DFT results

Crystal, Space group, Theory, Result
Ag2AlTe3, Cc, r2SCAN+rVV10, rms displacement along one axis at 0 K (Ag) 0.052 Å; rms displacement along one axis at 0 K (Al) 0.058 Å; rms displacement along one axis at 0 K (Te) 0.044 Å
HfRu2Si, "Fm-3m, cubic", r2SCAN meta-GGA, rms displacement along one axis at 0 K (Ru) 0.030 Å; rms displacement along one axis at 0 K (Hf) 0.026 Å; rms displacement along one axis at 0 K (Si) 0.049 Å
Cu2Rb3Cl7, "Ccce, orthorhombic", r2SCAN+rVV10, rms displacement along one axis at 0 K (Rb) 0.055 Å; rms displacement along one axis at 0 K (Cu) 0.050 Å; rms displacement along one axis at 0 K (Cl) 0.063 Å
Rh3La4, "I-43d, cubic", r2SCAN meta-GGA, rms displacement along one axis at 0 K (La) 0.041 Å; rms displacement along one axis at 0 K (Rh) 0.052 Å
ZrCrCuS4, "Cm, monoclinic", r2SCAN meta-GGA, rms displacement along one axis at 0 K (Cu) 0.053 Å; rms displacement along one axis at 0 K (Cr) 0.043 Å; rms displacement along one axis at 0 K (Zr) 0.042 Å; rms displacement along one axis at 0 K (S) 0.049 Å
K3TmP2O8, "P21/m, monoclinic", r2SCAN meta-GGA, rms displacement along one axis at 0 K (K) 0.057 Å; rms displacement along one axis at 0 K (Tm) 0.032 Å; rms displacement along one axis at 0 K (P) 0.040 Å; rms displacement along one axis at 0 K (O) 0.061 Å
Mn7F16, R-3, r2SCAN+U, rms displacement along one axis at 0 K (Mn) 0.045 Å; rms displacement along one axis at 0 K (F) 0.068 Å
gallium(II) sulfide, "R3m, rhombohedral", r2SCAN+rVV10, rms displacement along one axis at 0 K (Ga) 0.044 Å; rms displacement along one axis at 0 K (S) 0.050 Å
B2 CdSc, -, r2SCAN meta-GGA, rms displacement along one axis at 0 K (Sc) 0.050 Å; rms displacement along one axis at 0 K (Cd) 0.045 Å
Ca2Ba2As2O, "I4/mmm, tetragonal", r2SCAN+rVV10, rms displacement along one axis at 0 K (Ba) 0.040 Å; rms displacement along one axis at 0 K (Ca) 0.051 Å; rms displacement along one axis at 0 K (As) 0.044 Å; rms displacement along one axis at 0 K (O) 0.061 Å
Cd2Ca, "Imma, orthorhombic", r2SCAN meta-GGA, rms displacement along one axis at 0 K (Ca) 0.059 Å; rms displacement along one axis at 0 K (Cd) 0.046 Å
CuLa2CsTeS3, "Cmcm, orthorhombic", r2SCAN+rVV10, rms displacement along one axis at 0 K (Cs) 0.047 Å; rms displacement along one axis at 0 K (La) 0.036 Å; rms displacement along one axis at 0 K (Cu) 0.059 Å; rms displacement along one axis at 0 K (Te) 0.042 Å; rms displacement along one axis at 0 K (S) 0.053 Å
V2Ba3O3S4, "P63, hexagonal", r2SCAN meta-GGA, rms displacement along one axis at 0 K (Ba) 0.041 Å; rms displacement along one axis at 0 K (V) 0.043 Å; rms displacement along one axis at 0 K (O) 0.065 Å; rms displacement along one axis at 0 K (S) 0.056 Å
AlFe3Si2, "P4/mmm, tetragonal", r2SCAN meta-GGA, rms displacement along one axis at 0 K (Fe) 0.036 Å; rms displacement along one axis at 0 K (Al) 0.044 Å; rms displacement along one axis at 0 K (Si) 0.044 Å
AlIrY, "Pnma, orthorhombic", r2SCAN meta-GGA, rms displacement along one axis at 0 K (Y) 0.039 Å; rms displacement along one axis at 0 K (Ir) 0.032 Å; rms displacement along one axis at 0 K (Al) 0.051 Å
HgMgSe2, "R3m, rhombohedral", r2SCAN+rVV10, rms displacement along one axis at 0 K (Mg) 0.062 Å; rms displacement along one axis at 0 K (Hg) 0.050 Å; rms displacement along one axis at 0 K (Se) 0.048 Å
In2CaP2, "P63/mmc, hexagonal", r2SCAN meta-GGA, rms displacement along one axis at 0 K (Ca) 0.053 Å; rms displacement along one axis at 0 K (In) 0.040 Å; rms displacement along one axis at 0 K (P) 0.050 Å
ScLaBa3S6, "R-3c, rhombohedral", r2SCAN+rVV10, rms displacement along one axis at 0 K (Ba) 0.039 Å; rms displacement along one axis at 0 K (La) 0.036 Å; rms displacement along one axis at 0 K (Sc) 0.046 Å; rms displacement along one axis at 0 K (S) 0.054 Å
Bi2Ba2O7, "Imma, orthorhombic", r2SCAN meta-GGA, rms displacement along one axis at 0 K (Ba) 0.039 Å; rms displacement along one axis at 0 K (Bi) 0.027 Å; rms displacement along one axis at 0 K (O) 0.061 Å
Ba2Ni7F18, P-1, r2SCAN+U, rms displacement along one axis at 0 K (Ba) 0.038 Å; rms displacement along one axis at 0 K (Ni) 0.040 Å; rms displacement along one axis at 0 K (F) 0.060 Å
Ga2Zr, "Cmmm, orthorhombic", r2SCAN meta-GGA, rms displacement along one axis at 0 K (Zr) 0.035 Å; rms displacement along one axis at 0 K (Ga) 0.043 Å
InPO4·H2O, "P-1, triclinic", r2SCAN meta-GGA, rms displacement along one axis at 0 K (In) 0.034 Å; rms displacement along one axis at 0 K (H) 0.139 Å; rms displacement along one axis at 0 K (P) 0.040 Å; rms displacement along one axis at 0 K (O) 0.061 Å
NaGeO5As, "C2/c, monoclinic", r2SCAN meta-GGA, rms displacement along one axis at 0 K (Na) 0.064 Å; rms displacement along one axis at 0 K (Ge) 0.034 Å; rms displacement along one axis at 0 K (As) 0.033 Å; rms displacement along one axis at 0 K (O) 0.055 Å
Cr3GaZn2Se8, "R-3m, rhombohedral", r2SCAN meta-GGA, rms displacement along one axis at 0 K (Zn) 0.046 Å; rms displacement along one axis at 0 K (Ga) 0.046 Å; rms displacement along one axis at 0 K (Cr) 0.042 Å; rms displacement along one axis at 0 K (Se) 0.040 Å